First-principles data

Q: What does r2SCAN meta-GGA give for the 90° Shockley partial in ZnSe (F-43m) (Burgers vector 1/6⟨112⟩, line along ⟨110⟩, glide plane (111), lowest core structure found, dipole array with cores 19 Å apart) (remark: not checked against measurements)?
A: The minimum Zn-Se bond length in the Se core is 2.36 angstrom and the length of the most extended zinc–selenium bond at the selenium core is 2.59 angstrom.